{"compound": "short-circuited CoSi₂(111)/Al₀.₇₅Y₀.₂₅N(0001)/CoSi₂(111) capacitor with a wurtzite film and Si-terminated electrodes", "system": "8 cation planes thick, ordered alloy with zigzag chains of the rarer cation, fluorite-type CoSi2 strained to fit the film, abrupt single-domain model, planes counted from the interface that the polarization points away from", "method": "r2SCAN+rVV10", "remark": "not checked against measurements; an electrode reconstructed", "mean cation Bader charge in cation plane 1 [e]": 2.28, "mean cation Bader charge in cation plane 2 [e]": 2.28, "mean cation Bader charge in cation plane 3 [e]": 2.28, "mean cation Bader charge in cation plane 4 [e]": 2.28, "mean cation Bader charge in cation plane 5 [e]": 2.28, "mean cation Bader charge in cation plane 6 [e]": 2.28}
{"compound": "wurtzite AlN(0001) slab between two CoAl(110) contacts held at equal potential", "system": "8 cation layers thick, CsCl-type CoAl strained to match the film, single domain with abrupt interfaces, layers numbered along the polarization direction", "method": "r2SCAN+rVV10", "remark": "not checked against measurements", "mean cation Bader charge in cation plane 1 [e]": 2.39, "mean cation Bader charge in cation plane 2 [e]": 2.40, "mean cation Bader charge in cation plane 3 [e]": 2.40, "mean cation Bader charge in cation plane 4 [e]": 2.40, "mean cation Bader charge in cation plane 5 [e]": 2.40, "mean cation Bader charge in cation plane 6 [e]": 2.40}
{"compound": "(001)-oriented polar orthorhombic Hf₀.₅Zr₀.₅O₂ (space group Pca2_1) between short-circuited titanium-terminated TiN(111) electrodes", "system": "8 cation planes thick, ordered alloy, at +2% biaxial strain, rock-salt TiN strained to fit the film, abrupt single-domain model, polarization counted from cubic fluorite, planes counted from the interface that the polarization points away from", "method": "r2SCAN+rVV10", "remark": "not checked against measurements", "mean cation Bader charge in cation plane 1 [e]": 2.16, "mean cation Bader charge in cation plane 2 [e]": 2.66, "mean cation Bader charge in cation plane 3 [e]": 2.67, "mean cation Bader charge in cation plane 4 [e]": 2.67, "mean cation Bader charge in cation plane 5 [e]": 2.67, "mean cation Bader charge in cation plane 6 [e]": 2.66}
{"compound": "short-circuited V(110)/HfO₂(001)/V(110) capacitor with a polar Pca2_1 film", "system": "8 cation planes thick, bcc V strained to fit the film, abrupt single-domain model, polarization counted from cubic fluorite, planes counted from the interface that the polarization points away from", "method": "r2SCAN+rVV10", "remark": "not checked against measurements", "mean cation Bader charge in cation plane 1 [e]": 2.35, "mean cation Bader charge in cation plane 2 [e]": 2.66, "mean cation Bader charge in cation plane 3 [e]": 2.66, "mean cation Bader charge in cation plane 4 [e]": 2.66, "mean cation Bader charge in cation plane 5 [e]": 2.66, "mean cation Bader charge in cation plane 6 [e]": 2.66}
{"compound": "a shorted capacitor of tetragonal (P4mm) BaTiO3 (001) between Ir-ended IrAl(001) electrodes", "system": "16 cation planes thick, ending in TiO2 below and BaO above, CsCl-type IrAl strained to fit the film, abrupt single-domain model, polarized away from the top interface, planes counted from the interface that the polarization points away from", "method": "r2SCAN+rVV10", "remark": "not checked against measurements; the electrode is strained by up to 6.2%", "mean cation Bader charge in cation plane 1 [e]": 1.48, "mean cation Bader charge in cation plane 2 [e]": 2.25, "mean cation Bader charge in cation plane 3 [e]": 1.56, "mean cation Bader charge in cation plane 4 [e]": 2.27, "mean cation Bader charge in cation plane 5 [e]": 1.56, "mean cation Bader charge in cation plane 6 [e]": 2.28}
{"compound": "short-circuited Mo(110)/Hf₀.₅Zr₀.₅O₂(001)/Mo(110) capacitor with a polar Pca2_1 film", "system": "8 cation planes thick, ordered alloy, bcc Mo strained to fit the film, abrupt single-domain model, polarization counted from cubic fluorite, with Y in place of all the outermost cations and 1/2 O removed for each outermost cation at its top interface, polarized away from the top interface, planes counted from the interface that the polarization points away from", "method": "r2SCAN+rVV10", "remark": "not checked against measurements", "mean cation Bader charge in cation plane 1 [e]": 2.09, "mean cation Bader charge in cation plane 2 [e]": 2.66, "mean cation Bader charge in cation plane 3 [e]": 2.67, "mean cation Bader charge in cation plane 4 [e]": 2.67, "mean cation Bader charge in cation plane 5 [e]": 2.67, "mean cation Bader charge in cation plane 6 [e]": 2.67}
{"compound": "a shorted capacitor of wurtzite Al0.67Sc0.33N (0001) between Al(111) electrodes", "system": "8 cation planes thick, ordered alloy with zigzag chains of the rarer cation, fcc Al strained to fit the film, abrupt single-domain model, with 1 N removed and 1 O added for each outermost cation at its top interface, polarized away from the top interface, planes counted from the interface that the polarization points away from", "method": "r2SCAN+rVV10", "remark": "not checked against measurements", "mean cation Bader charge in cation plane 1 [e]": 2.25, "mean cation Bader charge in cation plane 2 [e]": 2.23, "mean cation Bader charge in cation plane 3 [e]": 2.22, "mean cation Bader charge in cation plane 4 [e]": 2.23, "mean cation Bader charge in cation plane 5 [e]": 2.23, "mean cation Bader charge in cation plane 6 [e]": 2.23}
{"compound": "Pca2_1 Hf₀.₅Zr₀.₅O₂(001) ferroelectric capacitor with Co-terminated CoSi₂(001) electrodes under short-circuit boundary conditions", "system": "8 cation planes thick, ordered alloy, fluorite-type CoSi2 strained to fit the film, abrupt single-domain model, polarization counted from cubic fluorite, polarized from bottom to top, with one O vacancy in the outermost layer at the bottom interface, one per 53 Å², neutral cell, planes counted from the interface that the polarization points away from", "method": "r2SCAN+rVV10", "remark": "not checked against measurements; the electrode is strained by up to 5.1%", "mean cation Bader charge in cation plane 1 [e]": 2.53, "mean cation Bader charge in cation plane 2 [e]": 2.66, "mean cation Bader charge in cation plane 3 [e]": 2.67, "mean cation Bader charge in cation plane 4 [e]": 2.67, "mean cation Bader charge in cation plane 5 [e]": 2.67, "mean cation Bader charge in cation plane 6 [e]": 2.67}